Simulation summary

layered hexagonal (held flat) Al0.67Sc0.33N with Zn on 8.33% of the cation sites and Ti on 8.33% of the cation sites, stress-free, one quasi-random Al24Sc16Ti4Zn4N48 cell by r2SCAN+rVV10 → mean net Bader charge of Al 2.51 e, mean net Bader charge of Sc 1.88 e, mean net Bader charge of Ti 2.06 e, mean net Bader charge of Zn 1.12 e, mean net Bader charge of N -2.15 e
beryllium and titanium co-doped zinc blende AlN, 4.17 at.% Be and 4.17 at.% Ti on the cation sublattice, stress-free, one quasi-random Al44Be2Ti2N48 cell by r2SCAN+rVV10 → mean net Bader charge of Al 2.49 e, mean net Bader charge of Ti 2.03 e, mean net Bader charge of Be 1.73 e, mean net Bader charge of N -2.44 e
h-BN-like bulk AlN (layers kept flat) with 12.5% of the cations replaced by Mg and 4.17% of the N atoms removed for charge compensation, stress-free, one quasi-random Al42Mg6N46 cell by r2SCAN+rVV10 → mean net Bader charge of Al 2.52 e, mean net Bader charge of Mg 1.68 e, mean net Bader charge of N -2.52 e
zinc blende AlN with Ca on 4.17% of the cation sites and Sn on 4.17% of the cation sites, stress-free, one quasi-random Al44Ca2Sn2N48 cell by r2SCAN+rVV10 → mean net Bader charge of Al 2.49 e, mean net Bader charge of Sn 1.98 e, mean net Bader charge of Ca 1.40 e, mean net Bader charge of N -2.42 e
strontium and zirconium co-doped AlN, rocksalt phase, at 8.33% and 8.33% of the cation sites, respectively, stress-free, one quasi-random Al40Sr4Zr4N48 cell by r2SCAN+rVV10 → mean net Bader charge of Al 2.52 e, mean net Bader charge of Zr 2.36 e, mean net Bader charge of Sr 1.38 e, mean net Bader charge of N -2.41 e
(Mg, Zr) co-doped layered hexagonal AlN with 16.7% Mg and 16.7% Zr on the cation sites, layers held flat, clamped to the wurtzite phase's (0001) plane at -1% biaxial strain, one quasi-random Al32Mg8Zr8N48 cell by r2SCAN+rVV10 → mean net Bader charge of Al 2.52 e, mean net Bader charge of Mg 1.70 e, mean net Bader charge of Zr 2.28 e, mean net Bader charge of N -2.34 e
rock salt AlN with Ga on 4.17% of the cation sites and Gd on 4.17% of the cation sites, stress-free, one quasi-random Al44Ga2Gd2N48 cell by r2SCAN+rVV10 → mean net Bader charge of Al 2.54 e, mean net Bader charge of Gd 1.88 e, mean net Bader charge of Ga 1.77 e, mean net Bader charge of N -2.48 e